{"formula": "Ta7Cr6", "case": "(10-11) thin film, thickness of about 8 Å, with substitution of the outermost Cr by Fe", "xc": "WC", "N(E) within ~0.2 eV of E_F [states/eV per atom]": 1.172, "spin polarization near the Fermi level [%]": 0.49, "maximum local spin moment [μ_B]": 2.234}